First-principles data

Within r²SCAN, Y2Zn (space group Pnma) is found to have a compression modulus of 54 GPa.
Within r²SCAN, La2IrPt (space group P21/m) is found to have a Fermi-level DOS including spin-orbit effects of 0.52 per eV per atom and a cohesive energy including spin-orbit coupling of 5.80 eV/atom.
Within r²SCAN, Au2Sb (space group Cmcm) is found to have an unscreened free-carrier plasma energy ħω_p of 6.82 eV, a smallest principal Drude plasma energy ħω_p of 6.33 eV, a lowest plasmon energy of 12.14 eV, a negative of the ratio of the real to the imaginary part of the permittivity at 633 nm of 1.0, an αs (opaque sample) of 24 % and a T_lum (film thickness 10 nm) of 22 %.
Within r²SCAN+U, ZnFe2O4 (space group R3m) is found to have a μ_0M_s of 0.78 T. As measured, ZnFe2O4 (spinel, Fd-3m) has a saturation magnetisation of 0.319 T (film, nanostructure, sputtered, annealed 200 C in air, nanocrystalline, cation-disordered, field in plane).
Within r²SCAN, NbAuAl (space group P63/mmc) is found to have a net spin moment of 0.0 μB per atom.
C6H9NO7S (space group P-1) was studied in r²SCAN+rVV10, where its number of electrons in occupied 2p states per C atom equals 2.9, its occupied C 2p band center relative to the valence band maximum equals -4.13 eV, its number of electrons in occupied 1s states per H atom equals 0.5, its occupied H 1s band center relative to the valence band maximum equals -6.13 eV, its number of electrons in occupied 2p states per O atom equals 4.8 and its occupied O 2p band center relative to the valence band maximum equals -3.28 eV.
Within r²SCAN, AgZn4Sn (space group F-43m) is found to have a formation enthalpy of 0.1 eV/atom.
Within r²SCAN, Ba2AuIn (space group P21/m) is found to have an absorptive part of the interband relative permittivity at 3 eV of 6.4 and an absorptive part of the interband relative permittivity at 5 eV of 5.0.
Within r²SCAN shifted to the HSE06 gap, RbNa2AgF8 (space group P-1) is found to have a calculated onset–gap separation (E_onset − E_gap) of 0.06 eV, a direct absorption onset at α = 10 μm⁻¹ of 3.85 eV, a linear absorption coefficient (direct transitions, 589 nm) of 0.00 per μm and an ideal solar cell efficiency η (thickness L = 0.5 μm, direct absorption) of 4.3 %.
Y6Si2Se3S (space group C2/m) was studied in r²SCAN, where its absorptive part of the interband relative permittivity at 3 eV equals 6.8 and its absorptive part of the interband relative permittivity at 5 eV equals 6.6.
Within r²SCAN, Ca5PbS6 (space group C2/m) is found to have an average net Bader charge per Ca atom of 1.52 e, an average net Bader charge per Pb atom of 1.05 e and an average net Bader charge per S atom of -1.45 e.
Within r²SCAN, Zr2Rh3Zn2 (space group C2/m) is found to have a reflectivity (450 nm) of 44 %, a reflectivity (550 nm) of 47 %, a reflectivity (633 nm) of 52 % and a reflectivity (650 nm) of 53 %.